Computed values

[r2SCANh] tetragonal AgCuHgSnSe₄ [I4̄]: formation energy = -0.35 eV per atom
[r2SCAN+U] monoclinic Zn₂NiTa₂O₈ [C2/c], neutral O vacancy: change of the net moment by a vacancy = 0.00 μB
[DFT (r2SCAN)] triclinic Fe₃Al₂Si₃ [P1̄], Cu interstitial: binding energy of one added Cu atom = -1.79 eV, volume that one added Cu atom takes up = 12.0 Å³, change of the cell's net moment with one Cu atom added = 1 μB
[r2SCAN+rVV10] monoclinic Tl₁₆Hg₇MoTe₁₆ [Cm]: volume = 33.4 Å³ per atom
[hybrid DFT (HSE06)] orthorhombic BaCaTi₂O₆ [Amm2]: computed band gap = 3.78 eV
[r2SCAN+rVV10] triclinic Y₇Cu₃Te₁₂ [P1]: density = 5.75 g/cm³, energy above competing phases = 16 meV/atom, cohesive energy = 4.63 eV/atom
[r2SCAN+rVV10] tetragonal HoCu₄Al₈ [I4/mmm] (remark: 4f moments left out): magnetic moment = 0.00 μB per atom
[DFT (r2SCAN)] monoclinic LiCu₃Ru₂O₆ [C2/m]: volume = 11.1 Å³ per atom
[DFT (r2SCAN)] tetragonal Zr₃Ga₂ [P4/mbm]: density = 6.86 g/cm³, energy above competing phases = -10 meV/atom, cohesive energy = 5.17 eV/atom, states at Fermi level = 0.66 per eV per atom
[HSEsol] tetragonal Ga₄SnSb₂Se [I4̄2m]: computed least direct gap = 0.69 eV, density = 5.52 g/cm³, energy above competing phases = 46 meV/atom
[DFT (r2SCAN)] Heusler Pd₂HfSn: volume = 17.6 Å³ per atom
[r2SCAN+rVV10] La4O4S3 [Amm2], (013) surface: surface energy = 0.92 J/m²
[DFT (r2SCAN)] triclinic LaFeGe [P1̄]: bulk modulus = 65 GPa
[DFT (r2SCAN)] orthorhombic GaZr₆N₄ [Cmcm]: magnetic moment = 0.00 μB per atom
[r2SCAN+rVV10] half-Heusler NbCoSb [F-43m], (331) surface: surface energy = 1.47 J/m²
[DFT (r2SCAN)] orthorhombic Ta₃W [Immm]: shear modulus = 81 GPa, Young's modulus = 217 GPa
[DFT (PBEsol)] cubic Hf₃ZrC₄ [Pm3̄m], neutral C vacancy, C-rich regime: formation energy = 1.07 eV
[DFT (r2SCAN)] hexagonal BaGaGe [P6₃/mmc]: density = 5.55 g/cm³, energy above competing phases = -6 meV/atom, cohesive energy = 3.57 eV/atom, states at Fermi level = 0.45 per eV per atom
[r2SCAN+rVV10] monoclinic Ag₃MnF₇ [Cm]: formation energy = -1.90 eV per atom
[hybrid DFT (HSE06)] orthorhombic Cu₂SiSeS₂ [Imm2]: computed least direct gap = 1.34 eV
[DFT (r2SCAN)] rhombohedral Ca₃Ni₈Pt [R3̄m] (remark: the magnetic order is undecided): largest atomic moment = 0.53 μB, magnetisation = 0.21 T, size of the spin polarisation at Fermi level = 52 %, lead of parallel spins over the best other order = 1 meV per magnetic atom
[DFT (r2SCAN)] tetragonal Ba₂Ti₅O₉ [P4/mmm]: formation energy = -3.14 eV per atom
[r2SCAN+rVV10] monoclinic SrCaNi [P2₁/m]: largest atomic moment = 0.21 μB, magnetisation = 0.00 T, size of the spin polarisation at Fermi level = 0.00 %, lead of parallel spins over the best other order = -6 meV per magnetic atom
[DFT (r2SCAN)] orthorhombic Cu₅Au₆ (100) surface [Immm]: work function = 4.87 eV